Compound	Case	Method	Remark	Result
P substituting for Si at the coincidence interface of tetragonal MoSi2(110) with Si-terminated 3C-SiC(111)	Si replaced by a solute atom 1.0 Å from the interface, coverage one solute per 0.71 nm², 4 and 9 surface cells matched, relative rotation 0.1°, SiC strained -2% and -2.3%	DFT-r2SCAN	not checked against measurements; an idealized interface, with no sites tried inside the SiC	segregation energy from a substitutional site in bulk MoSi2 (negative if bound) -0.69 eV
S substituting for Si at the (211) twin boundary in C11b MoSi2	substituting for Si 2.5 Å from the boundary plane, one solute atom per 0.85 nm²	DFT-r2SCAN	not checked against measurements	segregation energy from a substitutional site in bulk MoSi2 (negative if bound) -0.37 eV
Cl substituting for Si at the coincidence interface of tetragonal MoSi2(110) with β-Si3N4(0001)	one solute atom per 0.53 nm², with Si3N4 strained 3.1% and 2.8% to fit a 3:1 surface-cell match at 29.9° rotation	RPBE	not checked against measurements; an idealized interface, with no sites tried inside the Si3N4	segregation energy from a substitutional site in bulk MoSi2 (negative if bound) (most stable site) -2.93 eV
Si substituting for Mo at the coincidence interface of tetragonal MoSi2(110) with Ru(0001)	one antisite atom per 1.24 nm², matched at 7:19 surface cells, rotated by 4.2°, Ru strained by 1.6% and 1.3%	DFT-r2SCAN	not checked against measurements; an idealized interface, with no sites tried inside the Ru; a lower structure may exist; a lower, rearranged form isn't counted	segregation energy from a substitutional site in bulk MoSi2 (negative if bound) (most stable site) -4.07 eV
Si substituting for Mo at the coincidence interface of tetragonal MoSi2(110) with N-terminated TiN(111)	substituting on the most compressed Mo site, one antisite atom per 0.71 nm², matched at 4:9 surface cells, rotated by 0.1°, TiN strained by 0.9% and 0.6%	DFT-r2SCAN	not checked against measurements; an idealized interface, with no sites tried inside the TiN; the antisite atom relaxes over 1 Å off that site	segregation energy from a substitutional site in bulk MoSi2 (negative if bound) -3.02 eV
Si substituting for Mo at the metastable form of the coincidence interface of tetragonal MoSi2(110) with O-terminated α-quartz SiO2(0001)	one antisite atom per 1.59 nm², matched at 9:7 surface cells, rotated by 19°, SiO2 strained by 4.4% and 4%	RPBE	not checked against measurements; an idealized interface, with no sites tried inside the SiO2; the partner has distorted; the clean interface may be only metastable	segregation energy from a substitutional site in bulk MoSi2 (negative if bound) (most stable site) -6.47 eV
Si substituting for Mo at the coincidence interface of tetragonal MoSi2(110) with N-terminated WC-type TaN(0001)	antisite areal density 1/0.71 nm⁻², 4:9 coincidence-site supercell, twisted by 0.1°, with 2.8% and 2.5% strain on TaN	DFT-r2SCAN	not checked against measurements; an idealized interface, with no sites tried inside the TaN	segregation energy from a substitutional site in bulk MoSi2 (negative if bound) (most stable site) -5.37 eV
Mo substituting for Si at the coincidence interface of tetragonal MoSi2(110) with Ti(0001)	substituting for Si 0.6 Å from the interface plane, one antisite atom per 0.71 nm², matched at 4:9 surface cells, rotated by 0.1°, Ti strained by 2.8% and 2.5%	DFT-r2SCAN	not checked against measurements; an idealized interface, with no sites tried inside the Ti; a lower, rearranged form isn't counted	segregation energy from a substitutional site in bulk MoSi2 (negative if bound) -1.92 eV